{"compound": "ScAlSe2Te", "space_group": "Imm2, orthorhombic", "method": "rVV10", "remark": "doubtful: it includes the strain energy of another functional's geometry", "energy of mixing from Sc2Se2Te and Al2Se2Te in the Immm structure [meV/atom]": 32.63}